| Crystal | System | Functional | Remark | Thermodynamic transition level ε(+4/+3) relative to the valence band maximum of amorphous In2O3 [eV] | Thermodynamic transition level ε(+3/+2) relative to the valence band maximum of amorphous In2O3 [eV] | Thermodynamic transition level ε(+1/0) relative to the valence band maximum of amorphous In2O3 [eV] |
|---|---|---|---|---|---|---|
| N on O's site near the interface of amorphous HfO2 on amorphous In2O3 | 0.6 Å into the amorphous In2O3 from interface 1 | HISS | one site in one model; a metastable level in HSE06; the glass itself may hold the carrier; includes a wider rearrangement of the stack; the same calculation in HSE06 missed its lab check | 2.81 | 2.42 | 2.56 |